Within HSE06, the (Sn_Hf + Ti_Hf) complex in monoclinic HfO2 (charge +1, spin 1/2, about C1 symmetry, nucleus: O with 3 Hf at 2.15 to 2.24 Å and 1 Ti at 2.24 Å, 2.83 Å from the atom with the most spin) is found to have an isotropic part of the ¹⁷O hyperfine tensor of -4.19 MHz, a ¹⁷O anisotropic hfi parameter (A∥ − a)/2 of -3.58 MHz, a quadrupolar coupling constant χ of oxygen-17 of -1.67 MHz, an asymmetry parameter of the electric-field-gradient (EFG) tensor of 0.57, an atomic spin population (Voronoi partitioning) of 0.018 electrons and a s-projected spin magnetization within the atom's PAW sphere of 0.001 electrons. Within DD-PBE0 on HSE06 geometries, Ca on Al's site next to Cl on O's site in α-Al2O3 (R-3c) (charge +2, spin 1, about C1 symmetry, nucleus: O with 4 Al at 1.88 to 2.11 Å and 1 O at 2.13 Å, 7.16 Å from the atom with the most spin) is found to have an isotropic part of the ¹⁷O hyperfine tensor of -32.3 MHz, a ¹⁷O anisotropic hfi parameter (A∥ − a)/2 of -40.1 MHz, a quadrupolar coupling constant χ of oxygen-17 of -8.63 MHz and an atomic spin population (Voronoi partitioning) of 0.486 electrons. The (La_Hf + H_i) complex in ordered Hf0.5Zr0.5O2 (Pc) (polar orthorhombic phase, Hf and Zr in alternate (001) planes, charge +1, spin 1/2, about C1 symmetry, nucleus: O with 2 Hf at 2.04 to 2.14 Å and 1 Zr at 2.15 Å, 4.55 Å from the atom with the most spin) was studied in r²SCAN on HSE06 geometries (remark: a lower, rearranged state exists; in a test radical the isotropic part was over 25% off the all-electron value), where its isotropic part of the ¹⁷O hyperfine tensor equals -4.88 MHz and its ¹⁷O anisotropic hfi parameter (A∥ − a)/2 equals -5.03 MHz. Ti on Ga's site next to interstitial O in beta-Ga2O3 (C2/m) (charge 0, spin 1/2, on the Ga site with 6 O at a mean 2.00 Å, about C1 symmetry, nucleus: O with 1 Ti at 1.93 Å, 1 O at 1.97 Å and 1 Ga at 2.01 Å, part of the defect and with the most spin) was studied in HSE06 (remark: this charge is never the stable one), where its isotropic part of the ¹⁷O hyperfine tensor equals -35.3 MHz, its ¹⁷O anisotropic hfi parameter (A∥ − a)/2 equals -103 MHz, its quadrupolar coupling constant χ of oxygen-17 equals -7.80 MHz, its asymmetry parameter of the electric-field-gradient (EFG) tensor equals 0.51, its atomic spin population (Voronoi partitioning) equals 0.614 electrons and its s-projected spin magnetization within the atom's PAW sphere equals 0.009 electrons. Within HSE06, the (Si_Zr + Y_Zr) complex in baddeleyite (ZrO2) (charge 0, spin 1/2, about C1 symmetry, nucleus: O with 3 Zr at 2.12 to 2.27 Å and 1 O at 2.18 Å, with the most spin) (remark: a lower, rearranged state exists) is found to have an isotropic part of the ¹⁷O hyperfine tensor of -38.5 MHz, a ¹⁷O anisotropic hfi parameter (A∥ − a)/2 of -98.4 MHz, a quadrupolar coupling constant χ of oxygen-17 of -10.1 MHz, an asymmetry parameter of the electric-field-gradient (EFG) tensor of 0.11, an atomic spin population (Voronoi partitioning) of 0.624 electrons and a s-projected spin magnetization within the atom's PAW sphere of 0.009 electrons. The (Cu_Zn + Sn_Zn) complex in ZnO (charge +2, spin 1/2, about C1 symmetry, nucleus: O with 4 Zn at 1.96 to 1.98 Å, 4.88 Å from the atom with the most spin) was studied in r²SCAN on HSE06 geometries (remark: in a test radical the isotropic part was over 25% off the all-electron value), where its isotropic part of the ¹⁷O hyperfine tensor equals -2.43 MHz and its ¹⁷O anisotropic hfi parameter (A∥ − a)/2 equals -1.38 MHz. Within HSE06, the (S_O + Sn_Si) complex in low quartz (SiO2) (charge -1, spin 1/2, about C1 symmetry, nucleus: O with 1 Si at 1.57 Å and 1 Sn at 2.00 Å, 2.0 Å from the atom with the most spin) is found to have an isotropic part of the ¹⁷O hyperfine tensor of -16.4 MHz, a ¹⁷O anisotropic hfi parameter (A∥ − a)/2 of -1.54 MHz, a quadrupolar coupling constant χ of oxygen-17 of -5.04 MHz, an asymmetry parameter of the electric-field-gradient (EFG) tensor of 0.41, an atomic spin population (Voronoi partitioning) of 0.009 electrons and a s-projected spin magnetization within the atom's PAW sphere of 0.002 electrons. Tc_Ge in rutile GeO2 (charge 0, spin 3/2, about D2h symmetry, nucleus: O with 3 Ge at 1.87 to 1.92 Å, 3.46 Å from the atom with the most spin, mean of 4 alike) was studied in PBEsol on HSE06 geometries, where its isotropic part of the ¹⁷O hyperfine tensor equals -2.71 MHz, its ¹⁷O anisotropic hfi parameter (A∥ − a)/2 equals -0.34 MHz, its quadrupolar coupling constant χ of oxygen-17 equals 7.85 MHz and its atomic spin population (Voronoi partitioning) equals 0.007 electrons. Within PBEsol on HSE06 geometries, Ca on Y's site next to interstitial H in cubic Y2O3 (Ia-3) (charge -1, spin 1/2, on the Y site with 6 O at a mean 2.28 Å, about C1 symmetry, nucleus: O with 4 Y at 2.24 to 2.34 Å and 1 H at 2.54 Å, 2.54 Å from the atom with the most spin, mean of 2 alike) (remark: this charge is never the stable one) is found to have an isotropic part of the ¹⁷O hyperfine tensor of -9.03 MHz, a ¹⁷O anisotropic hfi parameter (A∥ − a)/2 of -7.40 MHz, a quadrupolar coupling constant χ of oxygen-17 of -0.85 MHz and an atomic spin population (Voronoi partitioning) of 0.046 electrons.